DFT results

We ran r2SCAN+rVV10 on a vacancy of Al at the 180° domain wall on (11-20) in wurtzite AlN (the armchair inversion boundary, charge -3, one defect per 107 Å² of wall, wall moving held flat) (remark: not checked against measurements) and found that its barrier for the same area of wall without the defect is 2.042 eV. We ran harmonic transition-state theory on r2SCAN+rVV10//rev-vdW-DF2 on the RhCl(PF₃)₂ + Al → Rh(PF₃)₂ + AlCl reaction with all species adsorbed on Rh(111) (remark: the same calculation in rev-vdW-DF2 missed its lab check on barriers; a lower minimum than the products' lies just after the saddle; the slab's lower magnetic state isn't used) and found that its log10 of the backward rate constant in s⁻¹ (300 °C, per site at unit coverages) is 5.8. We ran RPBE//r2SCAN+rVV10 on the reaction TiCl4 → TiCl3* + Cl* on bare TiN(100) surface (1.16 nm² periodic slab model) (remark: r2SCAN+rVV10 missed its lab check on barriers; a structure isn't fully relaxed; the path was followed in a higher electronic state) and found that its activation barrier (from the adsorbed state) is 1.13 eV and its transition-state energy (relative to the separated reactants) is -0.95 eV. When chlorine interstitial defect in a-In-Zn-O, In/Zn = 1/2 (at a site where it rests at charge -1 as a chloride ion, with Cl bonded to Zn at 2.47 Å, Zn at 2.50 Å, Zn at 2.61 Å, In at 2.65 Å, Fermi level at the conduction band minimum, against ½Cl2) is calculated with HISS (remark: a learned potential made the glass; not checked against measurements; one site in one model), the formation energy (charge -1) is -1.65 eV. When N on O's site in amorphous InGaZnO4 of low density (5.24 g/cm³) (at an O site originally bonded to Ga at 1.83 Å, Zn at 1.98 Å, In at 2.05 Å, Fermi level at the conduction band minimum, against ½N2 and ½O2) is calculated with hybrid DFT (HSE06) (remark: a learned potential made the glass; not checked against measurements, and a related check on crystals missed; one site in one model), the formation energy (charge +1) is 6.52 eV and the formation energy (charge -1) is 3.67 eV. When an O atom (neighbours In at 2.01 Å (which has 5 O), In at 2.06 Å (5 O), In at 2.12 Å (6 O); 2.94 Å from the defect) at an O vacancy (charge +2; the missing O was bonded to 4 In; nearest metals In at 2.5 Å, In at 2.6 Å, In at 2.6 Å, In at 2.8 Å and In at 3.3 Å) in amorphous In2O3 (1 eV broadening, energy scale calibrated to ZnO's measured peak) is calculated with LAK with a full core hole on r2SCAN geometries (remark: such values missed their lab check; a learned potential made the glass), the onset of the O K-edge absorption (where the cross-section reaches 0.25 Mb) is 531.32 eV, the centroid of the O K-edge absorption (over 528 to 548 eV) is 538.44 eV, the peak energy of the O K-edge absorption (1st of 4 peaks) is 533.6 eV, the peak energy of the O K-edge absorption (2nd of 4 peaks) is 537.3 eV, the peak energy of the O K-edge absorption (3rd of 4 peaks) is 539.9 eV and the peak energy of the O K-edge absorption (4th of 4 peaks) is 547.4 eV. When CH<sub>2</sub>N(a) → CH<sub>2</sub>(a) + N(a) on the Ru(10-15) facet is calculated with harmonic transition-state theory on optB88-vdW//rev-vdW-DF2 (remark: the same calculation in rev-vdW-DF2 missed its lab check on barriers), the log10 of the forward rate constant in s⁻¹ (200 °C) is 4.3, the log10 of the forward rate constant in s⁻¹ (300 °C) is 5.9, the log10 of the forward rate constant in s⁻¹ (400 °C) is 7.0 and the log10 of the backward rate constant in s⁻¹ (300 °C, per site at unit coverages) is 2.5. We ran DFT (r2SCAN) on 1/3[-12-10](10-10) slip in BeO (space group P6<sub>3</sub>mc, #186) (glide between the more closely spaced pair of atomic layers, 0.78 Å apart) and found that its slip vector length is 2.691 Å. When an H atom (neighbours In at 1.78 Å (which has 6 O), In at 2.06 Å (5 O); nearest O at 2.39 and 2.47 Å) at interstitial H (charge -1; as H on metal; nearest metals In at 1.8 Å, In at 2.1 Å, Zn at 2.3 Å, In at 3.2 Å and In at 3.3 Å) in amorphous In-Ga-Zn oxide (In:Ga:Zn = 5:1:3) is calculated with LAK on r2SCAN geometries (remark: such values missed their lab check, which had only other elements; a learned potential made the glass; usually not the lowest form at this charge; includes a lasting rearrangement of the glass), the quadrupole coupling C_Q of ²H is 0.073 MHz and the field-gradient asymmetry η is 0.19. When ZnO:Si (P63mc, [Si] = 1.2×10²¹ cm⁻³, 2.78% of Zn sites) (neutral dopants arranged periodically, fixed undoped r2SCAN cell, without spin-orbit interaction) is calculated with TASK on r2SCAN geometries (remark: not checked against measurements), the Fermi level above the conduction band edge is 1.610 eV. When the gas-phase reaction TaH3Cp2 → TaH3Cp + Cp is calculated with CCSD(T)//PBE0-D3(BJ) (remark: not checked against measurements), the reaction enthalpy at 298 K is 478.0 kJ/mol. We ran hybrid DFT (HSE06) on Si<sub>Al</sub> in AlSb (space group F-43m, #216) and found that its distance from the Si atom to its nearest neighbour, Sb (charge -1) is 2.64 Å and its displacement of the Si atom from the lattice site (charge -1) is 1.71 Å. When AlH<sub>2</sub>(N(CH<sub>3</sub>)<sub>3</sub>)(ads) → AlH(N(CH<sub>3</sub>)<sub>3</sub>)(ads) + H(ads) on RuAl(100) (Al-terminated) is calculated with rev-vdW-DF2 (remark: this method missed its lab check), the activation barrier from the adsorbed reactant is 0.95 eV. When the gas-phase reaction TeMe(NMe2) → TeMe + NMe2 is calculated with PBE0-D3(BJ) (remark: not checked against measurements; spin-orbit coupling is treated only roughly), the bond dissociation enthalpy at 298 K is 161.5 kJ/mol and the reaction entropy at 298 K and 1 bar is 172 J/(mol K). When HCHO* dissociation into HCO* and H* on the Si-terminated C49-TiSi<sub>2</sub>(021) surface (a < c < b) is calculated with harmonic transition-state theory on RPBE//rev-vdW-DF2, the log10 of the backward rate constant in s⁻¹ (300 °C, per site at unit coverages) is 6.0 and the log10 of the reaction probability per collision from the gas (300 °C) is -4.0. We ran rev-vdW-DF2 on CN substituting for Te in freestanding monolayer 2H-MoTe<sub>2</sub> (remark: a lower bound, as the guest's own compounds aren't counted; not checked against measurements) and found that its formation energy when neutral (Mo-rich, with C from graphite and N from N2 gas) is 1.99 eV and its formation energy when neutral (Te-rich, with C from graphite and N from N2 gas) is 2.26 eV.